Simulation summary

Crystal  Space group  Case  Functional  Remark  Result  experimental value
Heusler Co2MnGa  Fm-3m  -  DFT (PBEsol)  -  total spin magnetic moment of the cell 32.61 μB; largest single-site spin moment (m$_{max}$) 2.643 μB  ordered moment = 3 μB (L21, for Mn)
HfFe4Pt  F-43m  neutral Pt vacancy, 24-atom cell  r2SCAN meta-GGA  doubtful  total spin magnetic moment of the cell 38.28 μB  -
TlCr5S8  C2/m  neutral Cr vacancy (site 1 of 3), 28-atom cell  r2SCAN meta-GGA  not the ground state  total spin magnetic moment of the cell 24 μB; largest single-site spin moment (m$_{max}$) 2.878 μB  -
ferrous pseudobrookite (FeTi$_{2}$O$_{5}$)  -  F incorporated on the O sublattice (F$_{O}$) (next to 1 Fe and 3 Ti), substitution level 1/30  r2SCAN meta-GGA  -  total spin magnetic moment of the cell 25 μB; largest single-site spin moment (m$_{max}$) 3.542 μB  -
tetragonal CoPt$_{9}$Sn$_{2}$  P4/mmm, tetragonal  neutral antisite Pt on the Sn sublattice (Pt$_{Sn}$), 24 atoms per supercell  DFT (PBEsol)  not the ground state; doubtful  total spin magnetic moment of the cell 6.986 μB  -
orthorhombic ClCs$_{2}$ORb  Cmcm, orthorhombic  N incorporated on the O sublattice (N$_{O}$), substitution level 1/6  DFT (PBEsol)  -  total spin magnetic moment of the cell 1 μB; largest single-site spin moment (m$_{max}$) 0.910 μB  -
TiVO4  Pmc21  neutral Ti vacancy, 24-atom cell  r2SCAN meta-GGA  -  total spin magnetic moment of the cell 0.000 μB  -
monoclinic Cu$_{2}$F$_{2}$H$_{3}$KO$_{8}$P$_{2}$  C2/m, monoclinic  neutral H vacancy (V$_{H}$) (1-fold site), 36 atoms per supercell  r2SCAN meta-GGA  doubtful: the moment doesn't fit the electron count, so bands are partly filled on this k-mesh  total spin magnetic moment of the cell 3.5 μB; largest single-site spin moment (m$_{max}$) 0.784 μB  -
δ-lithium aluminium oxide  -  Hg incorporated on the Al sublattice (Hg$_{Al}$), substitution level 1/10  BEEF-vdW  -  total spin magnetic moment of the cell 0.999 μB; largest single-site spin moment (m$_{max}$) 0.196 μB  -
triclinic Br$_{2}$I$_{2}$Pt  P-1, triclinic  neutral Br vacancy (V$_{Br}$) (site 2 of 2), 30 atoms per supercell  rVV10  -  total spin magnetic moment of the cell 1 μB; largest single-site spin moment (m$_{max}$) 0.302 μB  -
triclinic Se$_{3}$SiTl$_{2}$  P-1, triclinic  I incorporated on the Se sublattice (I$_{Se}$) (site 3 of 3), 5.56% I doping  r2SCAN meta-GGA  -  total spin magnetic moment of the cell 1 μB; largest single-site spin moment (m$_{max}$) 0.247 μB  -
NaO  P63/mmc  neutral Cu interstitial, 32-atom cell  LDA+U  -  total spin magnetic moment of the cell 1 μB; largest single-site spin moment (m$_{max}$) 0.197 μB  -
tetragonal Ba$_{2}$O$_{6}$RuTi  I4/mmm, tetragonal  neutral O vacancy (V$_{O}$), 30 atoms per supercell  HSE06 hybrid DFT  -  total spin magnetic moment of the cell 6 μB; largest single-site spin moment (m$_{max}$) 1.985 μB  -
triclinic Cs$_{2}$Li$_{2}$O$_{4}$Ti  P-1, triclinic  As incorporated on the O sublattice (As$_{O}$) (site 2 of 4), substitution level 1/16  r2SCAN meta-GGA  -  total spin magnetic moment of the cell 1 μB; largest single-site spin moment (m$_{max}$) 0.448 μB  -
Cu2HgSnTe4  I-42m, no. 121  point defect Mn_Sn, substitution level 1/4  r2SCAN meta-GGA  doubtful: the moment doesn't fit the electron count, so bands are partly filled on this k-mesh  total spin magnetic moment of the cell 3.807 μB; largest single-site spin moment (m$_{max}$) 4.306 μB  -
tetragonal Cs$_{2}$H$_{4}$Pd  P4$_{2}$/mnm, tetragonal  neutral H self-interstitial (H$_{i}$), 28 atoms per supercell  DFT-LDA  -  total spin magnetic moment of the cell 1 μB; largest single-site spin moment (m$_{max}$) 0.289 μB  -
hexagonal LaPO$_{4}$ (lanthanum(III) phosphate)  P6$_{2}$22, hexagonal  Sn incorporated on the P sublattice (Sn$_{P}$), substitution level 1/6  vdW-DF2  -  total spin magnetic moment of the cell 0.991 μB; largest single-site spin moment (m$_{max}$) 0.084 μB  -
tetragonal Cs$_{2}$GeI$_{4}$  I4/mmm, tetragonal  neutral antisite I on the Ge sublattice (I$_{Ge}$), 35 atoms per supercell  HSE06 hybrid DFT  doubtful  total spin magnetic moment of the cell 3 μB  -
tetragonal CeGa$_{6}$Pd  P4/mmm, tetragonal  Li incorporated on the Ga sublattice (Li$_{Ga}$) (next to 5 Ga), substitution level 1/24  r2SCAN meta-GGA  doubtful: the cells may be in different spin or electronic states, so their differences needn't come from the stated change  total spin magnetic moment of the cell 3.776 μB  -
rhombohedral Zr$_{3}$N$_{4}$ (trizirconium tetranitride)  R-3m, rhombohedral  neutral Zr vacancy (V$_{Zr}$) (6-fold site), 28 atoms per supercell  BEEF-vdW  doubtful: the moment doesn't fit the electron count, so bands are partly filled on this k-mesh  total spin magnetic moment of the cell 2.585 μB; largest single-site spin moment (m$_{max}$) 0.197 μB  -
tetragonal Ag$_{2}$BInSe$_{4}$  I-4, tetragonal  Ti incorporated on the In sublattice (Ti$_{In}$), substitution level 1/4  r2SCAN meta-GGA  -  total spin magnetic moment of the cell 1 μB; largest single-site spin moment (m$_{max}$) 0.866 μB  -
V2O5  Cc  neutral O vacancy (site 3 of 5), 28-atom cell  DFT (PBEsol)  -  total spin magnetic moment of the cell 2 μB; largest single-site spin moment (m$_{max}$) 0.397 μB  -
rhombohedral Ca$_{3}$Gd$_{4}$O$_{9}$  R3, rhombohedral  Y incorporated on the Ca sublattice (Y$_{Ca}$) (site 2 of 3), substitution level 1/6  r2SCAN meta-GGA  doubtful  total spin magnetic moment of the cell 55.12 μB; largest single-site spin moment (m$_{max}$) 6.899 μB  -
rhombohedral Ba$_{2}$LaO$_{6}$Ta  R-3, rhombohedral  neutral antisite La on the Ba sublattice (La$_{Ba}$), 30 atoms per supercell  SCAN  doubtful  total spin magnetic moment of the cell 0.304 μB; largest single-site spin moment (m$_{max}$) 0.078 μB  -
RbKAuAs  Ama2  Cd substituting for Au, 1 in 8  N12  doubtful  total spin magnetic moment of the cell 0.232 μB; largest single-site spin moment (m$_{max}$) 0.015 μB  -
rhombohedral AlGa$_{3}$In$_{2}$N$_{6}$  R3, rhombohedral  C incorporated on the N sublattice (C$_{N}$) (site 4 of 4), substitution level 1/12  r2SCAN meta-GGA  -  total spin magnetic moment of the cell 0.997 μB; largest single-site spin moment (m$_{max}$) 0.299 μB  -
CaIMgSb  -  Ag incorporated on the Ca sublattice (Ag$_{Ca}$) in a sheet, substitution level 1/8  HSE06 hybrid DFT  doubtful  total spin magnetic moment of the cell 0.000 μB; largest single-site spin moment (m$_{max}$) 0.000 μB  -
tetragonal KLaO$_{6}$Ti$_{2}$  P4/mmm, tetragonal  N incorporated on the O sublattice (N$_{O}$) (site 3 of 3), 4.17% N doping  DFT (PBEsol)  -  total spin magnetic moment of the cell 1.002 μB; largest single-site spin moment (m$_{max}$) 0.419 μB  -
3R-moly disulfide  -  Rh incorporated on the Mo sublattice (Rh$_{Mo}$), 14.3% Rh doping  r²SCAN+D3(BJ)  -  total spin magnetic moment of the cell 1.07 μB; largest single-site spin moment (m$_{max}$) 0.282 μB  -
Br$_{6}$Ca$_{2}$Mn  -  neutral Ca vacancy (V$_{Ca}$) in a sheet, 27 atoms per supercell  MS1  -  total spin magnetic moment of the cell 13 μB; largest single-site spin moment (m$_{max}$) 4.528 μB  -
orthorhombic Mg$_{2}$GeO$_{4}$ (magnesium orthogermanate)  Imma, orthorhombic  Nb incorporated on the Ge sublattice (Nb$_{Ge}$), substitution level 1/4  LDA+U  doubtful  total spin magnetic moment of the cell 0.333 μB; largest single-site spin moment (m$_{max}$) 0.231 μB  -
anatase TiO2  I41/amd  neutral O vacancy, 30-atom cell  DFT (PBEsol)  doubtful: the cell isn't fully relaxed  total spin magnetic moment of the cell 0.575 μB; largest single-site spin moment (m$_{max}$) 0.056 μB  -